Computed values

PBE run on Al2B3N3P2 (Cm), under an applied pressure of 5 GPa finished: hole eff. mass (directional harmonic avg.) = 0.440 m_e